PBE run on (10-10)-oriented MoTiC₂ surface (R-3m, #166), 3.5 Å slab finished: mean NN distance = 2.043 Å, film thickness measured between the outermost atomic centers = 2.435 Å, shortest interatomic distance = 2.009 Å
PBEsol run on Fe₈SeSTe₆ (Amm2, #38) finished: net magnetic moment μ = 0.9 μB per atom
HSE06@PBE run on Janus SnSSe (P3m1), sheet, 1 layer (remark: doubtful) finished: electron affinity = 5.2 eV
r²SCAN run on AlB3Sb4 (P-43m) (remark: doubtful: it includes the strain energy of another functional's geometry) finished: formation energy per atom = 0.4 eV atom⁻¹
r²SCAN run on ordered Hf₀.₂Zr₀.₈N (I4/m, #87) finished: DOS within ~0.4 eV of E_F = 0.320 states/eV per atom
WC run on LiSi2N3 (Cmc21), (110) surface, 9.2 Å film finished: electron affinity = 1.8 eV
PBEsol run on (11-20)-oriented SnAlAu₂ surface (P-6m2, #187), 4.1 Å slab finished: calculated E_g = 0.0 eV
LDA run on iron sesquioxide (R-3c, #167) (remark: doubtful: it includes the strain energy of another functional's geometry) finished: formation energy per atom = -1.7 eV atom⁻¹; vs measured: formation enthalpy -824.2 kJ/mol, or -1.708 eV/atom